First-principles data

HfMo5Ga2 [P-4m2] by DFT (PBEsol) => heat of formation -0.18 eV/atom
Cs2GeCl6 [Fm-3m] by r2SCAN meta-GGA => total (electronic + ionic) dielectric constant 5.2